Within r2SCAN+rVV10, the band of the symmetric Si-O stretch of O bonded to C and Si (mixed with the motion of the slab's own bonds; the lower in wavenumber of 2 such; one mode per cell) at the reacting site after the step N-H* + Si(nPr)(OMe)3 → N-Si(nPr)(OMe)2* + MeOH on β-Si₃N₄(0001) with 6.0 NH₂/nm² and 6.0 NH/nm² (computational cell 1.5 nm² in area) (remark: the product may have lower forms) is found to have a mean length of the bonds involved in the stretch of 1.653 Å and a longitudinal interatomic force constant (Cartesian IFC) of the bond of 21.9 eV/Å². The band of the antisymmetric C-H stretch of CH3 bonded to Si (6 modes per cell) at the reacting site before the step O-SiMe3* + GaMe3 → O-GaMe2* + SiMe4 (earlier: SiMe3(NMe2) binds at O-H and loses NMe2 as HNMe2) on α-cristobalite SiO2(101) with 4.9 single silanols per nm² (1.6 nm² cell) was studied in DFT (PBEsol), where its mean length of the bonds involved in the stretch equals 1.104 Å. Within r2SCAN+rVV10, the band of the Si-H stretch of SiH2 bonded to N and O (the lower in wavenumber of 2 such; one mode per cell) at the reacting site before the step O-SiH2(NEt2)* + H2O → O-SiH2(OH)* + HNEt2 (earlier: SiH2(NEt2)2 binds at O-H and loses NEt2 as HNEt2) on amorphous InGaZnO4 with 6.9 OH per nm² (1.2 nm² cell) (remark: one small patch, and a learned potential made the glass) is found to have a mean length of the bonds involved in the stretch of 1.497 Å and a longitudinal interatomic force constant (Cartesian IFC) of the bond of 14.5 eV/Å². Within rev-vdW-DF2, the band of the Hf-N stretch of N bonded to two C and Hf (mixed with the symmetric Hf-C stretch of CH bonded to two C and Hf; the lower in wavenumber of 2 such; one mode per cell) at the reacting site after the step HfCp(NMe2)3 → Hf(C5H5)(NMe2)2* + NMe2* on clean p(2×2)-reconstructed Si(100) surface with asymmetric dimers (computational cell 1.2 nm² in area) (remark: the product may have lower forms) is found to have a mean length of the bonds involved in the stretch of 2.032 Å. Within DFT (PBEsol), the band of the C-C stretch of CH2 bonded to C and Ru (mixed with the C-C stretch of CH3 bonded to C; one mode per cell) at the reacting site after the step Ru(dmbd)(CO)3 → Ru(dmbd)(CO)2* + CO* (dmbd = 2,3-dimethylbutadiene) on adsorbate-free W(110) (computational cell 1.1 nm² in area) (remark: the product may have lower forms) is found to have a mean length of the bonds involved in the stretch of 1.428 Å. Within rev-vdW-DF2, the band of the Hf-N stretch of NH2 bonded to two Hf (one mode per cell) at the reacting site after the step N-H* + MoO2Cl2 → N-MoO2Cl* + HCl on aminated m-HfO₂(001) (bridging NH₂: 3.8 nm⁻², bridging OH: 3.8 nm⁻²) (computational cell 1.1 nm² in area) (remark: the product may have lower forms) is found to have a mean length of the bonds involved in the stretch of 2.192 Å. Within DFT (PBEsol), the band of the symmetric W-F stretch of F bonded to Ru and W (one mode per cell) at the reacting site before the step WF4* → WF3* + F* (earlier: WF6 dissociates at its bond to F, then the fragment gives F to the face) on bare Ru(0001) (1.0 nm² cell) is found to have a mean length of the bonds involved in the stretch of 1.941 Å. Within rev-vdW-DF2, the band of the symmetric Mo-F stretch of F bonded to Mo (one mode per cell) at the reacting site after the step O-H* + O-MoF5* → (O)2MoF4* + HF (earlier: MoF6 binds at O-H and loses F as HF) on hydroxylated (0001) surface of α-Al₂O₃ at a bridging OH coverage of 15.3 nm⁻² (computational cell 1.4 nm² in area) (remark: the product may have lower forms) is found to have a mean length of the bonds involved in the stretch of 1.899 Å. The band of the C-H stretch of CH3 bonded to C (the higher in wavenumber of 2 such; one mode per cell) at the reacting site before the step Et* → CH2=CH2* + H* (earlier: Et is adsorbed alone) on bare Mo(110) (1.1 nm² cell) was studied in DFT (PBEsol), where its mean length of the bonds involved in the stretch equals 1.101 Å. The band of the antisymmetric La-O stretch of O bonded to Hf and three La (one mode per cell) at the reacting site after the step O-H* + O-HfCl3* → (O)2HfCl2* + HCl (earlier: HfCl4 binds at O-H and loses Cl as HCl) on hydroxylated hexagonal La2O3(0001), with 10.0 OH per nm² (1.2 nm² cell) was studied in DFT (PBEsol) (remark: one of several forms of this termination; the product may have lower forms), where its mean length of the bonds involved in the stretch equals 2.438 Å. Within r2SCAN+rVV10, the band of the symmetric C-H stretch of CH3 bonded to Al and Ir (one mode per cell) at the reacting site before the step Cl* + AlMe2* → AlMe2Cl (earlier: AlMe2Cl monomer dissociates at its bond to Cl) on bare Ir(111) (1.0 nm² cell) is found to have a mean length of the bonds involved in the stretch of 1.100 Å and a longitudinal interatomic force constant (Cartesian IFC) of the bond of 28.5 eV/Å².